Simulation summary

[r2SCAN+rVV10] Cs₃Cd₂NbS₆ (space group C2/c): total magnetic moment per atom = 0.0 μB/atom
[r2SCANh] SrFe₄V₂O₁₂ (space group R3m): total magnetic moment per atom = 0.0 μB/atom
[r2SCAN] CdFeO₃ (space group Pnma) (remark: the magnetic order is undecided): total magnetic moment per atom = 0.0 μB/atom
[r2SCAN+rVV10] Ge2MoS7 (space group C2/m): total magnetic moment per atom = 0.0 μB/atom
[r2SCAN] ErRu₃O₉ (space group P3̄m1) (remark: 4f moments left out): total magnetic moment per atom = 0.0 μB/atom
[r2SCAN] barium aluminum niobate (Ba₂AlNbO₆) (space group Fm3̄m): total magnetic moment per atom = 0.0 μB/atom
[r2SCAN] CrNiC (space group Pmc2₁): total magnetic moment per atom = 0.0 μB/atom
[r2SCAN] Fe₉Sn (space group Cmmm): total magnetic moment per atom = 2.4 μB/atom
[r2SCAN] SrZr₂VN₅ (space group I4/mcm): total magnetic moment per atom = 0.0 μB/atom
[r2SCAN] chromium trioxide (CrO₃) (space group Ama2): total magnetic moment per atom = 0.0 μB/atom
[r2SCAN] Sn₂Sb₂O₅ (space group P2₁/c): total magnetic moment per atom = 0.0 μB/atom
[r2SCAN] niobium oxyphosphate (NbPO₅) (space group P4₂/m): total magnetic moment per atom = 0.0 μB/atom
[r2SCAN] iron digermanide (FeGe₂) (space group Fm3̄m): total magnetic moment per atom = 0.0 μB/atom
[HSE06] Na₂BeS₂ (space group Ibam): total magnetic moment per atom = 0.0 μB/atom
[r2SCAN+rVV10] Cu₃AsTe₄ (space group I4̄2m): total magnetic moment per atom = 0.0 μB/atom
[r2SCAN] Mo₂Ni₃Si (space group P6₃/mmc) (remark: the magnetic order is undecided): total magnetic moment per atom = 0.2 μB/atom
[r2SCAN+rVV10] Y₂TaS₅ (space group Pnnm): total magnetic moment per atom = 0.0 μB/atom
[r2SCAN] BaCdSbCl (space group P4/nmm): total magnetic moment per atom = 0.0 μB/atom
[r2SCAN] ordered Rb₀.₅Li₀.₅O (space group Cmme): total magnetic moment per atom = 0.0 μB/atom
[r2SCAN+rVV10] MgBeSe2 (space group Pna21): total magnetic moment per atom = 0.0 μB/atom
[r2SCAN] Hf₄Ta₃ (space group P6/mmm): total magnetic moment per atom = 0.0 μB/atom
[r2SCAN] thorium monocarbide (ThC) (space group C2/m) (remark: the magnetic order is undecided): total magnetic moment per atom = 0.2 μB/atom
[r2SCAN] Sr2ErRuO6 (space group P21/c) (remark: 4f moments left out): total magnetic moment per atom = 0.0 μB/atom
[r2SCAN+rVV10] CuInAlTe₄ (space group P222₁): total magnetic moment per atom = 0.0 μB/atom
[r2SCAN+U] FeScO₃ (space group P6₃cm): total magnetic moment per atom = 0.0 μB/atom
[r2SCAN+rVV10] Au3SbSe4 (space group Pm-3m): total magnetic moment per atom = 0.0 μB/atom
[r2SCAN+U] Ni5SnO4(BO3)2 (space group P21/c): total magnetic moment per atom = 0.0 μB/atom
[r2SCAN] Cu2MoO5 (space group C2/c): total magnetic moment per atom = 0.0 μB/atom
[r2SCAN+rVV10] TiSn3Sb5 (space group P4/m) (remark: the magnetic order is undecided): total magnetic moment per atom = 0.0 μB/atom
[r2SCAN] Cu₂Fe₃CrO₈ (space group P222₁): total magnetic moment per atom = 0.0 μB/atom
[r2SCAN+rVV10] Mo₅P₃ (space group P2₁/m): total magnetic moment per atom = 0.0 μB/atom
[r2SCAN] SrCaSc₂O₅ (space group P2₁2₁2₁): total magnetic moment per atom = 0.0 μB/atom